r²SCAN+U+rVV10 gives Ni(OH)3 (P1, #1) a ρ of 3.90 g/cm^3 and an energy above the convex hull of competing phases of 33 meV atom⁻¹. r2SCAN gives K3CuO3 (Cmcm, #63) a formation enthalpy of -1.17 eV per atom. HSE06 gives LiBC3 (Pmm2, #25) a theoretical band gap Eg of 0.00 eV. HSE06 gives RaAg2SnTe4 (I222, #23) a theoretical smallest valence-to-conduction band separation at the same k-point of 0.24 eV. HSE06 gives RbTl4Br5 (R-3m, #166) a theoretical band gap Eg of 3.15 eV. r²SCAN+rVV10 predicts that MgCuP (Pnma) has a formation enthalpy of -0.51 eV per atom. r²SCAN+U predicts that CaFe2F6 (C2/m, #12) has a ρ of 3.64 g/cm^3. r²SCAN+U gives CsBaCrF6 (P3m1, #156) a formation enthalpy of -3.48 eV per atom. r2SCAN gives LiTlO2 (R-3m, #166) a cell volume per atom of 11.9 Å³ per atom. Measurements on Rb2CrCl4 (Cmce) find a Curie temperature of 52.4 K (orthorhombically distorted K2NiF4 type). r²SCAN+rVV10 fit to orders, Monte Carlo gives Rb2CrCl4 (Cmce) a TC (energy-mapping method) of 207 K. PBE gives Li2Ni3S4 (Fmmm, #69) a theoretical band gap Eg of 0.64 eV. r2SCAN predicts that monoclinic Cu2SiS3 has a r2SCAN-calculated ε_inf of 7.92. r²SCAN+U gives CoHf(BO3)2 (R-3, #148) a formation enthalpy of -2.77 eV per atom. r²SCAN+rVV10 predicts that LiCrVCl6 (R3, #146) has a formation enthalpy of -1.78 eV per atom. r2SCAN predicts that LaRhSi (P213, #198) has a ρ of 6.86 g/cm^3, an energy above the convex hull of competing phases of -35 meV atom⁻¹, a cohesive energy per atom of 5.73 eV per atom and a DOS at EF of 0.31 per eV per atom. PBE gives Ba2OI2 (Ibam, #72) a cell volume per atom of 37.2 Å³ per atom. r²SCAN+rVV10 predicts that AlP3O9 (Pnma, #62) has a net magnetic moment μ of 0.00 Bohr magnetons per atom. PBE gives MgCr(BO3)2 (R-3) a net magnetic moment μ of 0.20 Bohr magnetons per atom. r2SCAN gives Sc3Pb (Pm-3m, #221) a G-modulus of 42 GPa and an elastic modulus of 104 GPa. r2SCAN predicts that SrPtSi (P-6m2, #187) has a cell volume per atom of 23.3 Å³ per atom. As measured, LiH2PO4 (Pna21) has a density of 2.03 g/cm³. HSE06 gives LiH2PO4 (Fdd2, #43) a theoretical smallest valence-to-conduction band separation at the same k-point of 7.72 eV, a ρ of 1.89 g/cm^3 and an energy above the convex hull of competing phases of 55 meV atom⁻¹. DD-r²SCANH with spin-orbit coupling gives rock-salt BaS (Fm-3m) a DD-r2SCANH minimum direct gap minus fundamental gap of 0.10 eV. r²SCAN+U gives KCoPdF6 (P2/m, #10) a net magnetic moment μ of 0.00 Bohr magnetons per atom. r²SCAN+U predicts that Cs2Co2O3(O2) (P21/c, #14) has a theoretical smallest valence-to-conduction band separation at the same k-point of 1.84 eV. GW (G0W0 from HSE06) gives Rb3SbO2Cl4 (P4/mbm, #127) (start: HSE06) a theoretical band gap Eg of 3.86 eV. HSE06 predicts that ordered Hf0.5Zr0.5O2 (I-4m2, #119) has a theoretical smallest valence-to-conduction band separation at the same k-point of 5.94 eV. r2SCAN predicts that Ca3Pt2Cu2Si4 (Immm, #71) has a cell volume per atom of 18.6 Å³ per atom. the learned potential PET-OMATPES, at its own relaxed structure and not DFT's gives Rb2Fe3Si2O9 (P-3m1, #164) a mean atomic volume of the MLFF-optimized structure of 12.76 Å³ per atom, an E_f (MLIP energies, MLIP-relaxed geometries) of -2.183 eV per atom and a MLIP energy above competing phases (MLIP-relaxed structures) of 12 meV atom⁻¹. a study of an altermagnet's splitting in HSE06 (with r²SCAN's k-mesh correction) predicts that rhombohedral BiFeO3 (R3c) has a mean AM spin splitting at the HSE06 level of 0.057 eV. r2SCAN gives Lu3Ni2CuAl3 (P-62m, #189) a formation enthalpy of -0.57 eV per atom. r2SCAN gives CaCu5-type GdFe5 a ρ of 7.98 g/cm^3, a cohesive energy per atom of 4.55 eV per atom and a DOS at EF of 0.72 per eV per atom. r2SCAN predicts that Mn3Ti2O8 (C2/m, #12) has a ρ of 4.50 g/cm^3 and a cohesive energy per atom of 5.84 eV per atom.